DFT results

crystal	space group	method	remark	calculated band gap [eV]
NdSmN2	No. 166	HSE06	4f levels left out	0.60
PdBiSb	No. 198	r2SCAN	-	0.00
TlBa2TaO6	No. 225	DD-r2SCANH with spin-orbit coupling	-	4.55
LaRh2Zn3	No. 191	r2SCAN	-	0.00